Simulation summary

trigonal Np(HPO3)2 (space group P-3m1, #164) by r²SCAN+rVV10 → volume 13.5 Å³/atom
monoclinic In2Sn3S7 (space group P2_1/m, #11) by r²SCAN + SOC (remark: The undoped crystal's own electrons and holes change the coefficient by 10 μV/K or more up to 10¹⁸ per cm³ at 600 K and up to 10¹⁹ at 900 K, and the second set's often at heavier doping and lower temperature too. Those values hang on the gap, and on giving electrons and holes the same relaxation time. r2SCAN usually makes a gap too narrow. HSE06 gives these bands a gap of 1.02 eV) → undoped Seebeck coefficient (third, 300 K) -358 μV/K
In0.4375Al0.5625P/In0.125Al0.875P on GaAs(001) by HSE06 + SOC → electron barrier from the first layer into the second -0.321 eV
monoclinic AgFe(SeO4)2 (space group C2/m, #12) by r²SCAN + SOC → orbital moments (spins along [−0.75 −0.11 1], Fe) 0.019 μB, orbital moments (spins along [0.98 0.92 1], Ag) 0.002 μB, orbital moments (spins along [0.98 0.92 1], Fe) 0.017 μB